At the r2SCAN+rVV10 level, a (113) slab of TaS (tantalum monosulfide) (space group No. 129) shows a work function of 4.30 eV.